Calculated properties

the tetragonal NpS₂(0 0 1) surface (space group #129) (slab thickness = 22.4 Å) was studied in GGA-PBEsol, where its work function equals 4.4 eV.
Within r2SCAN+SOC, monoclinic La₂Rh₂In₃ (space group #12) (remark: doubtful: it includes the strain energy of another functional's geometry) is found to have a formation energy of -0.7 eV/atom.
A freestanding sheet of orthorhombic ordered Ge₀.₄Si₀.₆C (space group #44) (2L) was studied in HSE, where its density of states within about 0.2 eV of the Fermi level equals 0.091 states/eV per atom.
Within GGA-PBEsol, MnAl6 (space group Cmcm) is found to have a density of states within about 0.4 eV of the Fermi level of 0.336 states/eV per atom.